Computed values

TiVMnFe (space group P4mm) / SevenNet-l3i5 (machine-learned potential) / VRH shear modulus G: 37.36 GPa / Young's modulus (Voigt–Reuss–Hill average): 105.1 GPa / elastic stiffness constant C11: 273.3 GPa / elastic stiffness constant C12: 153.2 GPa / elastic stiffness constant C13: 135.6 GPa / elastic stiffness constant C33: 299.2 GPa